According to PBEsol ΔSCF on r²SCAN+rVV10 geometries, an F atom (bonded to C, and to Hf of the surface; one of 2 alike) of intact adsorbed CHF3 on bare (001) surface of monoclinic HfO₂ (coverage = 0.95/nm2) (remark: not checked against measurements; the surface is metastable, as it has a lower form; a bond of the surface opens) has a F 1s XPS chemical shift referenced to the F atom bonded to C in the free CHF₃ molecule of 0.24 eV.

According to r²SCAN ΔSCF on r²SCAN+rVV10 geometries, an F atom (in FN; bonded to N) of reacted NF3 (split into FN (on As and Ga) and 2 × F (on Ga)) on bare, unpassivated (110) GaAs (coverage = 0.74/nm2) (remark: not checked against measurements; other products may be lower; less sure, as electrons probably drifted into a level that the hole pulls down) has a F 1s XPS chemical shift referenced to the F atom bonded to N in the free NF₃ molecule of -4.79 eV and a F 1s BE shift due to final-state effects, referenced to F bound to N in NF₃ vapor of -3.64 eV.